{"compound": "tetragonal CaCoGa", "space_group": "#129", "method": "DFT (r2SCAN)", "nearest neighbours (Co–Ga) [Å]": 2.44, "nearest neighbours (Ca–Co) [Å]": 2.99}
{"compound": "CuBe2GaS4", "space_group": "I-42m", "method": "DFT (r2SCAN)", "nearest neighbours (Be–S) [Å]": 2.14, "nearest neighbours (Cu–S) [Å]": 2.27, "nearest neighbours (Ga–S) [Å]": 2.27}
{"compound": "monoclinic Au7GaAl2", "space_group": "#15", "method": "DFT (r2SCAN)", "nearest neighbours (Au–Al) [Å]": 2.57, "nearest neighbours (Au–Ga) [Å]": 2.60}
{"compound": "rhombohedral Hf3NbC2N2", "space_group": "#166", "method": "DFT (r2SCAN)", "nearest neighbours (Hf–C) [Å]": 2.24, "nearest neighbours (Hf–N) [Å]": 2.26, "nearest neighbours (Nb–C) [Å]": 2.27}
{"compound": "monoclinic NpPu2As2N2", "space_group": "#12", "method": "DFT (r2SCAN)", "nearest neighbours (Np–N) [Å]": 2.01, "nearest neighbours (Pu–N) [Å]": 2.37, "nearest neighbours (Np–As) [Å]": 2.86}
{"compound": "monoclinic Y2AgGe", "space_group": "#11", "method": "DFT (r2SCAN)", "nearest neighbours (Ag–Ge) [Å]": 2.81, "nearest neighbours (Y–Ag) [Å]": 3.01, "nearest neighbours (Y–Ge) [Å]": 3.02}
{"compound": "hexagonal Zr3RhGa5", "space_group": "#189", "method": "DFT (r2SCAN)", "nearest neighbours (Ga–Ga) [Å]": 2.56, "nearest neighbours (Rh–Ga) [Å]": 2.60, "nearest neighbours (Zr–Rh) [Å]": 2.74}
{"compound": "orthorhombic LiPb2Br6", "space_group": "#58", "method": "r²SCAN+rVV10", "nearest neighbours (Li–Br) [Å]": 2.73, "nearest neighbours (Pb–Br) [Å]": 2.92}
{"compound": "orthorhombic ordered CeAs0.25P0.75", "space_group": "#47", "method": "r²SCAN+rVV10", "nearest neighbours (Ce–P) [Å]": 2.94, "nearest neighbours (Ce–As) [Å]": 2.97}
{"compound": "triclinic C18H24CdN10O6", "space_group": "#2", "method": "r²SCAN+rVV10", "nearest neighbours (C–H) [Å]": 1.08, "nearest neighbours (O–N) [Å]": 1.24, "nearest neighbours (C–N) [Å]": 1.33, "nearest neighbours (Cd–N) [Å]": 2.33}
{"compound": "Mg2B", "space_group": "R3m", "method": "DFT (r2SCAN)", "nearest neighbours (B–B) [Å]": 1.81, "nearest neighbours (Mg–B) [Å]": 2.45, "nearest neighbours (Mg–Mg) [Å]": 3.14}
{"compound": "triclinic C26H28CoF2N4O10", "space_group": "#2", "method": "r²SCAN+rVV10", "nearest neighbours (H–O) [Å]": 0.98, "nearest neighbours (N–H) [Å]": 1.01, "nearest neighbours (H–C) [Å]": 1.08, "nearest neighbours (C–O) [Å]": 1.24, "nearest neighbours (N–C) [Å]": 1.34, "nearest neighbours (C–F) [Å]": 1.35}